{"compound": "Sr2PtSn2", "space_group": "C2/m", "method": "DFT-r2SCAN", "states at the Fermi level [per eV per atom]": 0.45}
{"compound": "Rh4AsP", "space_group": "R-3m", "method": "DFT-r2SCAN", "states at the Fermi level [per eV per atom]": 0.32}
{"compound": "Ta4Nb3Pt", "space_group": "P4/mmm", "method": "DFT-r2SCAN", "states at the Fermi level [per eV per atom]": 0.62}
{"compound": "Ca-Pd-Bi compound Ca2Pd9Bi", "space_group": "P4/mmm", "method": "DFT-r2SCAN", "states at the Fermi level [per eV per atom]": 0.62}
{"compound": "Sc-Hf-Al compound Sc5HfAl4", "space_group": "P4/mmm", "method": "DFT-r2SCAN", "states at the Fermi level [per eV per atom]": 0.63}
{"compound": "Zr10Ir3Pt3", "space_group": "P-62m", "method": "DFT-r2SCAN", "states at the Fermi level [per eV per atom]": 0.94}
{"compound": "Y-Mn-Co compound YMnCo4", "space_group": "F-43m", "method": "DFT-r2SCAN", "states at the Fermi level [per eV per atom]": 1.11}
{"compound": "Zr3PTe3", "space_group": "P21/m", "method": "r2SCAN+rVV10", "states at the Fermi level [per eV per atom]": 0.42}
{"compound": "UCo2Zn20", "space_group": "Fd-3m", "method": "DFT-r2SCAN", "states at the Fermi level [per eV per atom]": 0.33}
{"compound": "Mn-Fe compound Mn2Fe", "space_group": "Cmcm", "method": "DFT-r2SCAN", "states at the Fermi level [per eV per atom]": 0.47}
{"compound": "Zr-Cr-Ni compound ZrCrNi4", "space_group": "F-43m", "method": "DFT-r2SCAN", "states at the Fermi level [per eV per atom]": 0.67}
{"compound": "Sr-Au-In compound Sr3Au3In8", "space_group": "Immm", "method": "DFT-r2SCAN", "states at the Fermi level [per eV per atom]": 0.36}